First-principles data

When a polar o-phase (Pca21) ZrO2 (111) film with 5 layers of metal ions and vacuum on both sides (c-axis polarization, substitution of 2 F for one O on both sides of the slab (4 per side, cell area 46 Å²)) is calculated with r²SCAN+rVV10 (remark: not checked against measurements; includes the effect of the field from its faces' net charge), the excess normal force per unit width per face along the 7.17 Å cell edge (positive in tension) is -1.70 N/m, the surface excess stress per side of the slab, at right angles to the 7.17 Å cell axis (negative if compressive) is -0.82 N/m and the absolute excess shear stress per surface along the 7.17 Å lattice vector is 0.21 N/m.